DFT results

We ran r2SCAN on a Ga atom (bonded to 4 O; 3.31 Å from the defect) at an O vacancy holding two H (charge +2; as one H on metal and a hydroxyl; the missing O was bonded to 3 Ga; nearest metals Ga at 1.9 Å, Ga at 2.3 Å, Ga at 2.5 Å, Ga at 2.7 Å and Ga at 2.9 Å) in amorphous Ga2O3 (a-Ga2O3) (remark: such values missed their lab check; a learned potential made the glass) and found that its ⁷¹Ga quadrupolar coupling constant C_Q is 18.9 MHz and its electric-field-gradient (EFG) asymmetry η is 0.84.
When [Co(C2H5O7P2)(H2O)3] in water (octahedral, quintet, ligand bound by 1 alcohol O and 2 phosphoryl O, protonated at phosphoryl O ×2; ligand, in any protonation state: 1-hydroxyethane-1,1-diphosphonate) is calculated with ωB97M-V/SMD//B3LYP-D4 with no outer waters (remark: a ligand is largely a radical, so the oxidation state is only formal), the q_IAO(Co) is 1.43 e, the total IAO partial charge on 1-hydroxyethane-1,1-diphosphonate is -1.70 e, the average net charge per water ligand from IAO population analysis is 0.09 e, the intrinsic atomic orbital (IAO) charge of the most positive hydrogen is 0.440 e and the electron spin population at the cobalt centre is 2.80.
We ran r2SCAN ΔSCF on r2SCAN+rVV10 geometries on a surface Hf atom (bonded to 5 O, and to Cl of the adsorbate; 1.7 Å below the adsorbate-free surface's top heavy atom) beside reacted SiMe3Cl (split into C3H9Si (on O) and Cl (on Hf)) on clean amorphous HfO2 (coverage 0.84 per nm²) (remark: its lab check passed, but had no case like this; one small patch, and a learned potential made the glass; its calibration, in a metal, may not carry over; other products may be lower; less sure for a transition metal in a compound) and found that its Hf 4f7/2 BE (vs. E_vac of the adsorbate-free surface, one-point calibration to experiment) is 22.03 eV.
When an O atom (neighbours Ga at 1.87 Å (which has 4 O), Zn at 2.00 Å (4 O), Zn at 2.07 Å (4 O), Zn at 2.15 Å (4 O); 3.15 Å from the defect) at an O vacancy (charge +2; the missing O was bonded to 1 In, 1 Ga and 2 Zn; nearest metals Zn at 2.6 Å, In at 2.6 Å, Ga at 2.7 Å, Zn at 2.8 Å and Ga at 3.2 Å) in amorphous In-Ga-Zn oxide (In:Ga:Zn = 1:1:4) is calculated with LAK ΔSCF on r2SCAN geometries (remark: not checked against measurements; a learned potential made the glass; without the cell's charged background, about 0.2 eV higher per unit of positive charge), the O 1s XPS binding energy shift vs. the mean over O atoms in the defect-free film is 0.70 eV.
When the gas-phase protolysis Cu(iPr-amd) + (CH3)3CNH2 → Cu((CH3)3CNH) + HiPr-amd (HiPr-amd: N,N'-diisopropylacetamidine, iPr-amd: N,N'-diisopropylacetamidinate) is calculated with transition-state theory with Eckart tunneling on PW6B95-D3(BJ)//ωB97X-D3(BJ) (remark: the same calculation in ωB97M-V missed its lab check on rates; in ωB97M-V at 300 °C it's limited by the products' separation, so only an upper bound; overstated, as the saddle lies below the reactants; the pair may be trapped as a complex), the base-10 logarithm of the limiting high-pressure rate constant k∞ in cm³ molecule⁻¹ s⁻¹ at 100 °C is -17.9, the base-10 logarithm of the limiting high-pressure rate constant k∞ in cm³ molecule⁻¹ s⁻¹ at 200 °C is -15.9, the base-10 logarithm of the limiting high-pressure rate constant k∞ in cm³ molecule⁻¹ s⁻¹ at 300 °C is -14.6 and the base-10 logarithm of the limiting high-pressure rate constant k∞ in cm³ molecule⁻¹ s⁻¹ at 400 °C is -13.7.
When Pt at the Ti position (Pt_{Ti}) in PZT 50/50 (R3m) is calculated with r2SCAN with HSE06 band edges (remark: a further charge may be stable), the highest stable defect charge state is 4 e and the minimum stable charge q_min is -2 e.
We ran r2SCAN on P on C's site next to Sc on Si's site in 4H-SiC (P63mc) (4H polytype, charge 0, on the C site with 4 Si at 1.89 Å and the Si site with 4 C at 1.88 to 1.89 Å, atom: C with 3 Si at 1.82 to 1.84 Å and 1 Sc at 2.08 Å, 2.1 Å from the defect) and found that its net Bader charge on C in the ground state is -2.62 e and its C Bader charge variation ΔQ with respect to the perfect lattice is 0.11 e.
When CoPtO2 (R-3m) is calculated with RPBE (remark: not checked against measurements), the specific Sharvin conductance, (0001) plane is 0.0164 ×10¹⁵ S/m², the specific Sharvin conductance, (10-10) plane is 0.403 ×10¹⁵ S/m², the specific Sharvin conductance, (11-20) plane is 0.435 ×10¹⁵ S/m², the specific Sharvin conductance, (10-11) plane is 0.399 ×10¹⁵ S/m² and the direction-averaged specific Sharvin conductance is 0.331 ×10¹⁵ S/m².
When O on As's site at the Ga core of the Lomer edge dislocation in gallium arsenide (F-43m) (Burgers vector 1/2⟨110⟩, line along ⟨110⟩, glide plane (001), core structure: 5/7 ring, one defect per 16.0 Å of line) is calculated with r2SCAN (remark: the crystal between the cell's cores is strongly sheared), the nearest-neighbor distance of O in bulk, q = +1 is 2.01 Å and the Lowdin charge of O, bulk defect in charge state +1 is -0.67 e.
When a B–P defect pair (B_{Si}–P_{Si}) in sinoite (disilicon dinitride oxide) (in its lowest form at each charge) is calculated with r2SCAN (remark: its two charges lie on unlike sites or axes; one charge would lose its carrier to a band; not checked against measurements), the (+/0) thermodynamic transition level above the valence band edge is -0.26 eV, the pressure coefficient of the (+1/0) transition level relative to the valence band maximum is 63 meV/GPa and the pressure coefficient of the energy separation from the (+1/0) level up to the CBM is 3 meV/GPa.
We ran r2SCAN on vacancy-assisted Ni migration in hafnium diboride (P6/mmm) (on Hf's site, paired with a vacancy of Hf) (remark: this method missed its lab check; may not be converged with the cell's size; a lower path may be missing) and found that its extrinsic diffusion activation energy (fixed vacancy concentration) is 4.65 eV.
We ran HSE06 on a substitutional bismuth impurity at the aluminum site in α-Al2O3 (charge -1, spin 1/2, about C3 symmetry, nucleus: Al with 6 O at 1.91 to 1.93 Å, 3.12 Å from the atom with the most spin) (remark: the isotropic part lacks core polarization) and found that its smallest-magnitude principal value of the ²⁷Al hyperfine tensor is -4.24 MHz, its principal ²⁷Al hyperfine coupling of second-largest magnitude is -5.69 MHz and its principal ²⁷Al hyperfine coupling of largest magnitude is -5.69 MHz.